Calculated properties

Compound, Method, Density of electronic states g(E) within roughly 0.4 eV on either side of the Fermi level [states/eV per atom]
shandite-type Pb2Pd3Se2, LDA, 0.383